Simulation summary

Task: estimate the HSE result for TlCN [P4/nmm].
Answer: net moment 0.00 μB/atom

Q: What does r²SCAN give for Mo₃Pt [No. 194]?
A: The net moment is 0.00 μB/atom.